Computed values

Compound; Space group; Case; Functional; Remark; Result
Pt5Au; P4/mmm; +2.4% biaxial strain in the (001) plane, other dimensions held; BEEF-vdW; -; lowest Γ-point phonon frequency excluding acoustic modes (imaginary reported as negative) 36.66 cm-1
1T-hafnium(IV) selenide; P-3m1; -0.5% strain applied along the [11-20] axis; r2SCAN+D3(BJ); -; cell volume per atom 25 Å³/atom
CrMn2Ni; Fm-3m; +3.6% biaxial strain in the (001) plane, other dimensions held; PBEsol+DMFT; -; "largest local d moment surviving at long times in the paramagnet 2.432 μ_B; max. d-shell μ_inst 2.992 μ_B"
Cd3HgTe4; P-43m; -; DFT-PBEsol; -; cell volume per atom 34 Å³/atom
In3GaAl2As6; P3m1; -; DFT-PBEsol; doubtful: the gap is so narrow that the bands may be crossed or inverted; calculated E_g 0.0 eV
EuMn2As2; P-3m1; -; DFT-PBEsol; not the ground state; "a-axis length 3.902 Å; lattice constant c 6.966 Å; D_calc 7.442 g/cm³; mean nearest-neighbour distance 2.481 Å"
AgAuSn; R-3m; -; DFT-r2SCAN; -; "a-axis length 4.570 Å; lattice constant c 21.69 Å; D_calc 10.76 g/cm³; mean nearest-neighbour distance 2.781 Å"
platinum digermanide; Pnnm; +1.2% strain applied along the [001] axis; DFT-PBEsol; -; lowest Γ-point phonon frequency excluding acoustic modes (imaginary reported as negative) 73.33 cm-1